Computed values

Formula, Space group, System, Theory, Remark, Result, experiment
CsO2, "I4/mmm, #139", "neutral Cs vacancy, under -2% of biaxial strain in the (001) plane, 24-atom cell, Cs-rich", AM05, doubtful: it includes the strain energy of another functional's geometry, ΔEf 3.22 eV, -
InSe, "R3m, #160", -, optB86b-vdW, doubtful: it includes the strain energy of another functional's geometry, formation energy -0.48 eV atom⁻¹, "formation enthalpy -118 kJ/mol (rhombohedral, 298 K)"
ReTe2, "Pa-3, #205", "(001) face, 13.1 Å film", optB88-vdW, doubtful: it includes the strain energy of another functional's geometry, surface energy per unit area 0.83 J/m^2, -
1T-HfSe2, P-3m1, "sheet, 1 layer", WC, -, VBM depth below vacuum 5.57 eV, -
cubic Cs2SnBr6, -, -, PBEsol, -, formation energy -1.43 eV atom⁻¹, -
BaSiN2, "Cmce, #64", "(001) face, 3.8 Å film", PBE, -, E_vac − E_CBM 1.33 eV, -
TiCu2Al, P4mm, "(110) surface, 6.2 Å film", PBEsol, -, work function 4.20 eV, -
Hf6S6Te5Se, "P31m, #157", -, LDA, -, theoretical electronic band gap 0.00 eV, -